Simulation summary

| compound | case | functional | remark | Co 2p3/2 BE (vs. EF, one-point calibration to experiment) [eV] |
|---|---|---|---|---|
| bare Co(0001) surface | surface Co atom (bonded to H and 9 Co, and to N of the adsorbate; 0.2 Å above the adsorbate-free surface's top heavy atom) beside the adsorbed product of the step NH3 → NH2* + H* (NH3 dissociates at a bond to H), coverage = 1.19/nm2 | PBEsol ΔSCF on r²SCAN+rVV10 geometries | its calibration, in a metal, may not carry over; the product may have lower forms; about the mean of a spin-split line | 778.26 |